amorphous InGaZnO$_4$ with a surface OH density of 6.9 nm⁻², surface Zn atom (bonded to 4 O; 2.6 Å below the adsorbate-free surface's top heavy atom) beside the adsorbed product of the step O-H* + O-HfCl3* → (O)2HfCl2* + HCl (earlier: HfCl4 binds at O-H and loses Cl as HCl), coverage 0.86 per nm² by HSE06 ΔSCF on r2SCAN+rVV10 geometries (remark: its lab check passed, but had no case like this; one small patch, and a learned potential made the glass; the surface is metastable, as it has a lower form; the product may have lower forms) → Zn 2p3/2 CLS relative to the substrate component 0.20 eV
clean Ru(0001), Zn atom (in C2H5Zn; bonded to C, and to 3 Ru of the surface) of the adsorbed product of the step ZnEt2 → ZnEt* + Et*, coverage 0.99 per nm² by RPBE ΔSCF on r2SCAN+rVV10 geometries (remark: not checked against measurements; the product may have lower forms) → core-level Zn 2p3/2 binding-energy shift (relative to Zn bonded to 2 C in gaseous ZnEt2, after adding the adsorbate-free surface's work function) -2.54 eV